Calculated properties

Calculations on carbon substituting for silicon with added hydrogen close to the interface between Si3N4 and Si(001) (z = 3.8 Å into Si, with z = 0 at interface 1) with DFT-r2SCAN (remark: one site in one model; not checked against measurements) yield a binding energy (positive if bound) relative to interstitial H 8.5 Å into the Si (Fermi level at the VBM of Si) of 1.74 eV, a binding energy (positive if bound) relative to interstitial H 8.5 Å into the Si (Fermi level at mid-gap of Si) of 1.74 eV and a binding energy (positive if bound) relative to interstitial H 8.5 Å into the Si (Fermi level at the CBM of Si) of 1.46 eV.